DFT results

compound & system & theory & remark & result \\
\hline
H atom elimination from Rh(O)H upon gas-phase electron capture to leave the RhO⁻ anion & - & CCSD(T)//ωB97X-D3(BJ) & not checked against measurements; some of this molecule's thresholds have a large triples correction; spin-contaminated & thermochemical threshold at 0 K 1.04 eV \\
parallel-stacked bilayer WSe2 along the AbA BcB → AbA CaC sliding path & in-plane lattice strained -4% along both axes, site letters run upward, cations lowercase and anions uppercase & LDA & not checked against measurements & 2D elastic coefficient C11 for an individual layer 184.3 N/m; 2D elastic coefficient C12 for an individual layer 30.7 N/m \\